PdCa2H4 in I4/mmm, neutral Pd vacancy defect (VPd), vs. pure elements, 35 atoms/cell
functional: PBEsol
ΔEf: 1.72 eV

Na2SrCoO4 in I-4, (100) surface, 11.4 Å film
functional: r2SCAN+rVV10
conduction band minimum below the vacuum level: 4.76 eV

(100)-oriented NbHfLaN3 surface in P21/m, 5.6 Å slab
functional: PBEsol
work function Φ: 2.78 eV

Pd4Al in P213, (001) surface, 6.6 Å film
functional: PBEsol
calculated band gap: 0.00 eV

(110)-oriented TmMg surface in Pm-3m, 5.4 Å slab
functional: PBEsol+SOC
E_surf: 0.80 J/m2

CaGeN in P4/nmm, neutral Ge-on-Ca antisite defect (GeCa), calculated in a cell of 24 atoms
functional: HSE06
density of states N(E) averaged over approximately EF ± 0.4 eV: 0.134 states/eV per atom

In3Ga4AlN8 in R3m, neutral In vacancy (site 3 of 3), 48-atom cell, from the pure elements
functional: r2SCAN+D4
remark: doubtful: it includes the strain energy of another functional's geometry
ΔEf: 6.15 eV

In2PdIrBa in Cmme
functional: r2SCAN
density of states N(E) averaged over approximately EF ± 0.4 eV: 0.526 states/eV per atom